Calculated properties

crystal  system  method  N(E) within ~0.2 eV of EF [states/eV per atom]
MnP-type NiSi  (001) facet, 11.2 Å film  DFT-PBEsol  0.394